Task: estimate the r²SCAN ΔSCF result for a native In interstitial ($\mathrm{In_{i}}$) in IGZO (P2/m, No. 10) (Ga and Zn ordered in rows, charge +3, on the In site with 6 O at 2.17 to 2.23 Å, atom: In with 5 O at 2.03 to 2.20 Å and 1 Zn at 2.90 Å, part of the defect) (remark: such values missed their lab check, which had only other elements).
Answer: In 3d BE shift referenced to the mean over In sites in the pristine host 1.26 eV, initial-state component of the In 3d XPS chemical shift, referenced to the mean of all indium sites in the defect-free crystal 1.28 eV and screening contribution to the In 3d binding-energy shift vs. the indium site average in the pristine crystal -0.02 eV